Simulation summary

Compound  Space group  System  Functional  Remark  Result
tetragonal TiCrN2 (110) surface  P4/mmm, No. 123  slab thickness = 6.2 Å  r2SCAN  doubtful: it includes the strain energy of another functional's geometry  surface energy 1.3 J/m²
rhombohedral Zr3NbC4  R-3m, No. 166  neutral niobium-on-zirconium antisite (NbZr) (site 2 of 2), 32-atom host supercell, chemical potentials taken from the elemental phases  PBEsol  doubtful: it includes the strain energy of another functional's geometry  defect formation energy 0.6 eV
tetragonal CsY2CAs  P4mm, No. 99  calcium incorporated on the yttrium sublattice (CaY), doped with 25% calcium, biaxially strained by +1% in the ordered crystal's own (001) plane  LDA  -  calculated widest gap near the Fermi level 0.596 eV; calculated gap between filled and empty levels 0.000 eV
orthorhombic Co4NiPt2Cu5  Pmm2, No. 25  -  PBE  -  mean distance from Pt to its 12 nearest neighbours 2.617 Å
Ni2InSn  Fm-3m  (110) surface, 6.7 Å film  PBE  -  work function 4.4 eV
B1 indium nitride (110) surface  -  slab thickness = 6.6 Å  r2SCAN  -  work function 4.5 eV
IrPtSi2  P21/m  (010) surface, 5.3 Å film  PW91  -  surface energy 1.9 J/m²
rhombohedral In2Ga2AlAs5  R3m, No. 160  neutral aluminum-on-arsenic antisite (AlAs) (next to 1 Al and 3 In), calculated in a cell of 40 atoms  revPBE  doubtful  net spin moment of the cell 0.001 μB
3R-copper indium oxide  -  tin incorporated on the indium sublattice (SnIn), 1/7 substitution  PBE  -  substitution energy 0.5 eV
trigonal Pt5S2Se8  P-3m1, No. 164  neutral platinum self-interstitial (Pt_i), calculated in a cell of 45 atoms  LDA  -  density of states within about 0.4 eV of the Fermi level 0.313 states/eV per atom
rhombohedral In2GaAlO6 (11-20) surface  R-3, No. 148  slab thickness = 7.9 Å  PBE  -  electron affinity 5.2 eV
orthorhombic zinc silicon nitride  Pna21, No. 33  -  HSE06@PBE  -  calculated band gap 4.7 eV